Computed values

Task: estimate the DFT (PBE) result for a neutral In vacancy defect (site 3 of 4) in ordered InAl0.75Ga0.25Se3 [R3] (40-atom cell) (remark: doubtful: the moment doesn't fit the electron count, so bands are partly filled on this k-mesh).
Answer: net spin magnetic moment per cell 1.296 μB and largest atomic spin magnetic moment 0.131 μB

Task: estimate the r2SCAN+D3(BJ) result for a neutral Zn vacancy in perovskite KZnF3 [Pm-3m] (35-atom cell).
Answer: net spin magnetic moment per cell 2 μB and largest atomic spin magnetic moment 0.121 μB

Q: What does DFT-LDA give for Fe substituting for Co in delafossite PdCoO2 [R-3m] (14.3% Fe) (remark: doubtful)?
A: The net spin magnetic moment per cell is 0.678 μB.

Q: What does r2SCAN+D3(BJ) give for P substituting for Se in Al2SeS [P-6m2] (12.5% P) (remark: doubtful)?
A: The net spin magnetic moment per cell is 1 μB.

Q: What does DFT (PBE) give for a neutral interstitial H atom in K6Si2O7 [P21/c] (30-atom cell) (remark: doubtful: the moment doesn't fit the electron count, so bands are partly filled on this k-mesh)?
A: The net spin magnetic moment per cell is 0.834 μB and the largest atomic spin magnetic moment is 0.070 μB.

Task: estimate the DFT (PBE) result for a N substitutional on O (site 2 of 4) in Ba2SrZr2SnO9 [Cmmm] (1 in 18).
Answer: net spin magnetic moment per cell 1 μB and largest atomic spin magnetic moment 0.584 μB

Task: estimate the r2SCAN+D3(BJ) result for a S substitutional on Br (site 4 of 12) in ordered Na0.5Li0.5NbBr6 [Pc] (1 in 24).
Answer: net spin magnetic moment per cell 1 μB and largest atomic spin magnetic moment 0.341 μB

Task: estimate the DFT (PBEsol) result for a neutral Ti vacancy defect in ordered Ba0.5Sr0.5TiO3 [I4mm] (30-atom cell) (remark: doubtful: the moment doesn't fit the electron count, so bands are partly filled on this k-mesh).
Answer: net spin magnetic moment per cell 3.77 μB and largest atomic spin magnetic moment 0.458 μB

Q: What does DFT-LDA give for a Ta substitutional on W in a sheet of ordered W0.5Mo0.5S1.5Te0.5 (25% Ta) (remark: doubtful)?
A: The net spin magnetic moment per cell is 0.000 μB and the largest atomic spin magnetic moment is 0.000 μB.

Q: What does PBE+rVV10L give for a C substitutional on N (next to 4 Ge) in ordered Sn0.5Ge2.5N4 [R-3m] (1 in 16) (remark: doubtful)?
A: The net spin magnetic moment per cell is 0.380 μB and the largest atomic spin magnetic moment is 0.109 μB.

Q: What does DFT (PBEsol) give for a neutral Ga vacancy defect (site 1 of 2) in ScInGa2O6 [R3] (40-atom cell)?
A: The net spin magnetic moment per cell is 2.999 μB and the largest atomic spin magnetic moment is 0.339 μB.

Q: What does DFT (PBEsol) give for a F substitutional on O (site 1 of 2) in NaO [P31m] (1 in 18)?
A: The net spin magnetic moment per cell is 0.951 μB and the largest atomic spin magnetic moment is 0.209 μB.

Q: What does DFT (PBEsol) give for C substituting for N in γ-Ge3N4 [Fd-3m] (1 in 16) (remark: doubtful)?
A: The net spin magnetic moment per cell is 0.500 μB and the largest atomic spin magnetic moment is 0.130 μB.

Q: What does r2SCAN+rVV10 give for a Bi substitutional on Zn in a sheet of ZnIn2S4 (under +1.2% of biaxial strain in its plane, 1 in 4) (remark: doubtful)?
A: The net spin magnetic moment per cell is 0.111 μB and the largest atomic spin magnetic moment is 0.008 μB.

Task: estimate the PBEsol+D3 result for a N substitutional on O in B4 ZnO (12.5% N) (remark: doubtful: the moment doesn't fit the electron count, so bands are partly filled on this k-mesh).
Answer: net spin magnetic moment per cell 0.658 μB and largest atomic spin magnetic moment 0.296 μB

Q: What does DFT (PBE) give for a neutral H vacancy defect (site 1 of 2) in NaH6TeO6F [R3] (30-atom cell)?
A: The net spin magnetic moment per cell is 1 μB.